Crystal	Space group	System	Functional	Computed band gap [eV]	experiment
Ti2ZnO	Cmcm	-	vdW-DF3-opt2	0.00	-
tetragonal Pt2NiFe2V	I4mm	-	DFT (PBEsol)	0.00	-
orthorhombic Mo3W2V3	Immm	(010)-oriented surface, t_film = 10.9 Å	hybrid DFT (HSE06)	0.00	-
trigonal In2AuPd	P-3m1	(10-10)-oriented surface, t_film = 14.5 Å	hybrid DFT (HSE06)	0.00	-
orthorhombic KH2N	P21212	-	DFT (PBEsol)	2.39	-
IrF3	R-3c	(11-20) surface, 7.4 Å film	hybrid DFT (HSE06)	2.00	-
rhombohedral Rh4FeSi2	R-3m	(10-11)-oriented surface, t_film = 6.9 Å	hybrid DFT (HSE06)	0.00	-
orthorhombic SnGe2	Cmcm	(001)-oriented surface, H-passivated thin film, t = 13.7 Å	hybrid DFT (HSE06)	0.00	-
monoclinic BaN3Br	P21/m	-	DFT (r2SCAN)	4.41	-
trigonal InCdTlBr6	P312	(11-20)-oriented surface, t_film = 3.5 Å	HISS	5.01	-
Ti3Sb	I4/mcm	(101) surface, 11.6 Å film	hybrid DFT (HSE06)	0.00	bulk Ti3Sb (A15, Pm-3n): band gap = 0 eV (a metal, no gap)
ThSi2-type YSi2	I41/amd	-	r²SCAN+SOC	0.00	YSi2 (phase not stated): band gap = 0 eV (metallic, no gap)
TaRh4Al5	P4/mmm	-	optB88-vdW	0.00	-
orthorhombic BiAg2SbSe4	Imma	(110)-oriented surface, t_film = 14.3 Å	HSE12s	0.82	-
monoclinic Cu4Sb4SeS3Te4	Pm	-	HSEsol	0.76	-
tetragonal Ca5Sr4Ba4	I4/m	(101)-oriented surface, t_film = 16.5 Å	hybrid DFT (HSE06)	0.00	-